Computed values

r²SCAN predicts that the Pt3InSn5 (010) surface [Imm2] has a workfunction of 4.64 eV.
r²SCAN gives RuOs3 [P63/mmc] a mass per unit volume of 20.10 g/cm³, a signed distance to the hull of all other phases (positive above) of 0 meV/atom, a cohesive energy of 7.61 eV/atom and an electronic DOS g(EF) of 0.61 per eV per atom.
r²SCAN gives a V_O^{×} center in CaThGe3O9 [R-3] a net moment change per monovacancy (ΔM_vac) of 0.00 μB.
r²SCAN predicts that MgNi26Pd2In8Ga3N8 [Pm] has a signed distance to the hull of all other phases (positive above) of 86 meV/atom.